First-principles data

transition-state theory on ωB97M-V//r2SCAN+rVV10 run on amorphous HfO₂ with 6.7×10¹⁴ OH/cm², trimethylgallium adsorbed on a full inhibitor layer of aniline (bound by aniline + OH* → C6H6N* + H2O; 4.2 per nm²), in-plane cell area 1.19 nm², pressure of the gas 10 Pa (remark: not checked against measurements; one patch of a glass that a learned potential made; with estimated vibrations) finished: log10 of the equilibrium fractional coverage by the intact molecule, ignoring reactions (250 °C) = -6.8